First-principles data

Task: estimate the r2SCAN+rVV10 result for bare Ag(111) following fluorine adsorption, 10.4 × 10¹⁴ cm⁻² F added (0.86 nm² cell) (remark: a rebuilt layer, which a real surface needn't reach; from a provisional projection).
Answer: initial mean ICOHP of intact Ag–Ag backbonds, surface Ag later bonded to 1 added F -0.61 eV and final-state average ICOHP of the unbroken back bonds to Ag of surface Ag atoms having 1 added F neighbors -0.59 eV